[r²SCAN] Mo [Im-3m], Ti-S pair (Ti on Mo's site and S on Mo's site), 108-site supercell, 4.30 Å apart, on lattice sites 4.46 Å apart, sharing 2 host neighbours: shortest S-Mo distance = 2.59 Å, displacement of S off the lattice site = 0.22 Å
[r²SCAN] amorphous In-Ga-Zn oxide (In:Ga:Zn = 1:1:2), Ga atom (with a share of the trapped electrons; neighbours O at 1.84, 1.90 and 2.03 Å; nearest metal Zn at 2.56 Å; 1.59 Å from the defect) at an O vacancy (charge 0; the missing O was bonded to 2 In, 1 Ga and 1 Zn; nearest metals Ga at 1.6 Å, In at 1.9 Å, Zn at 2.3 Å, In at 2.7 Å and Ga at 3.0 Å) (remark: a learned potential made the glass; includes a lasting rearrangement of the glass): gain of s electrons in the atom's sphere (relative to the same atom without the defect) = 0.09